Calculated properties

| crystal | symmetry | case | method | result |
|---|---|---|---|---|
| ZrVCu2Sn4 | P4mm | - | DFT-r2SCAN | C33 149.9 GPa; C44 33.92 GPa; Hill-averaged Poisson ratio 0.314; longitudinal sound speed in the polycrystalline material 4.474 km s⁻¹; transverse elastic wave velocity in the polycrystal 2.328 km s⁻¹; θ_D from elastic constants 291.3 K |
| Na2BrI | P4/mmm | - | vdW-DF3-opt2 | C33 43.91 GPa; C44 8.20 GPa; Hill-averaged Poisson ratio 0.261; longitudinal sound speed in the polycrystalline material 3.152 km s⁻¹; transverse elastic wave velocity in the polycrystal 1.793 km s⁻¹; θ_D from elastic constants 191.5 K |
| RbLuTe2 | P63/mmc | - | CAM-B3LYP+SOC | C33 53.92 GPa; C44 16.88 GPa; Hill-averaged Poisson ratio 0.243; longitudinal sound speed in the polycrystalline material 3.079 km s⁻¹; transverse elastic wave velocity in the polycrystal 1.794 km s⁻¹; θ_D from elastic constants 177.8 K |
| La2CdZnP2O2 | P-4m2 | on the lattice of La2CdZnAs2O2 | DFT-PBEsol | C33 84.07 GPa; C44 18.10 GPa; Hill-averaged Poisson ratio 0.286; longitudinal sound speed in the polycrystalline material 4.184 km s⁻¹; transverse elastic wave velocity in the polycrystal 2.292 km s⁻¹; θ_D from elastic constants 284.0 K |
| Ca6SO2F6 | P-31m | - | r2SCAN+D3(BJ) | C33 136.7 GPa; C44 58.33 GPa; Hill-averaged Poisson ratio 0.279 |
| Hf4WMn5 | P4/mmm | - | DFT-PBEsol | C33 341.7 GPa; C44 63.15 GPa; Hill-averaged Poisson ratio 0.316; longitudinal sound speed in the polycrystalline material 4.784 km s⁻¹; transverse elastic wave velocity in the polycrystal 2.484 km s⁻¹; θ_D from elastic constants 337.8 K |
| InHBr2 | I4/mcm | - | DFT-r2SCAN | C33 14.35 GPa; C44 5.62 GPa; Hill-averaged Poisson ratio 0.330; longitudinal sound speed in the polycrystalline material 2.414 km s⁻¹; transverse elastic wave velocity in the polycrystal 1.217 km s⁻¹; θ_D from elastic constants 134.7 K |
| CdSb2 | I4122 | - | DFT (LDA) | C33 69.59 GPa; C44 26.85 GPa; Hill-averaged Poisson ratio 0.335 |
| Fr3HBr2 | P-3m1 | on the lattice of Fr3HCl2 | DFT-PBEsol | C33 20.89 GPa; C44 13.97 GPa; Hill-averaged Poisson ratio 0.324; longitudinal sound speed in the polycrystalline material 2.025 km s⁻¹; transverse elastic wave velocity in the polycrystal 1.034 km s⁻¹; θ_D from elastic constants 100.8 K |
| NaCdInCl6 | P312 | - | DFT-PBEsol | C33 23.74 GPa; C44 7.48 GPa; Hill-averaged Poisson ratio 0.321; longitudinal sound speed in the polycrystalline material 3.157 km s⁻¹; transverse elastic wave velocity in the polycrystal 1.620 km s⁻¹; θ_D from elastic constants 183.3 K |
| Hf3Zr3PtLi | R3 | - | DFT-PBEsol | C33 118.9 GPa; C44 39.42 GPa; Hill-averaged Poisson ratio 0.430; longitudinal sound speed in the polycrystalline material 3.538 km s⁻¹; transverse elastic wave velocity in the polycrystal 1.242 km s⁻¹; θ_D from elastic constants 155.6 K |
| YSbO4 | I41/amd | - | DFT-PBEsol | C33 283.7 GPa; C44 51.57 GPa; Hill-averaged Poisson ratio 0.345; longitudinal sound speed in the polycrystalline material 6.053 km s⁻¹; transverse elastic wave velocity in the polycrystal 2.943 km s⁻¹; θ_D from elastic constants 402.9 K |